crystal & system & method & zero-point correction to the barrier height measured from the adsorbed reactants [eV] & ZPE contribution to the barrier height measured from the separated reactants [eV] & zero-point vibrational energy (ZPVE) correction to the adsorption energy prior to reaction [eV] & change in zero-point energy from isolated reactants to isolated products [eV] \\
\hline
α-cristobalite SiO2(101) with a single-silanol density of 4.9 nm⁻² & reaction O-BEt2* + NH3 → O-BEt(NH2)* + C2H6 (co-reactant's ligand exchange; following O-H* + BEt3 → O-BEt2* + C2H6; the grafted B is bonded to one O of the surface), cell area 1.63 nm² & r2SCAN+rVV10 & -0.11 & 0.05 & 0.16 & 0.08 \\